[r²SCAN] Al4GeSiAs4 (R3m), temperature: 500: lattice thermal conductivity in its best direction at 500 K by the Boltzmann equation in r2SCAN = 43.39 W/(m K), mean lattice thermal conductivity with one isotope of each element at 500 K by the Boltzmann equation in r2SCAN = 40.91 W/(m K), share of the heat-carrying phonons' scattering that is by four-phonon collisions at 500 K by the Boltzmann equation in r2SCAN = 26.6 %, free path beyond which half of the heat is carried at 500 K by the Boltzmann equation in r2SCAN = 187.0 nm, lattice thermal conductivity along a at 500 K by the Boltzmann equation in r2SCAN = 43.39 W/(m K), lattice thermal conductivity along b at 500 K by the Boltzmann equation in r2SCAN = 43.39 W/(m K)
[r²SCAN] GaN, temperature: 500: lattice thermal conductivity in its best direction at 500 K by the Boltzmann equation in r2SCAN = 125.75 W/(m K), mean lattice thermal conductivity with one isotope of each element at 500 K by the Boltzmann equation in r2SCAN = 149.12 W/(m K), share of the heat-carrying phonons' scattering that is by four-phonon collisions at 500 K by the Boltzmann equation in r2SCAN = 14.0 %, free path beyond which half of the heat is carried at 500 K by the Boltzmann equation in r2SCAN = 185.8 nm, lattice thermal conductivity along a at 500 K by the Boltzmann equation in r2SCAN = 125.27 W/(m K), lattice thermal conductivity along b at 500 K by the Boltzmann equation in r2SCAN = 125.27 W/(m K)
[r²SCAN] ZnGa2GeN4 (Pmn21), temperature: 500: lattice thermal conductivity in its best direction at 500 K by the Boltzmann equation in r2SCAN = 48.98 W/(m K), mean lattice thermal conductivity with one isotope of each element at 500 K by the Boltzmann equation in r2SCAN = 49.71 W/(m K), share of the heat-carrying phonons' scattering that is by four-phonon collisions at 500 K by the Boltzmann equation in r2SCAN = 6.7 %, free path beyond which half of the heat is carried at 500 K by the Boltzmann equation in r2SCAN = 280.6 nm, lattice thermal conductivity along a at 500 K by the Boltzmann equation in r2SCAN = 46.47 W/(m K), lattice thermal conductivity along b at 500 K by the Boltzmann equation in r2SCAN = 46.87 W/(m K)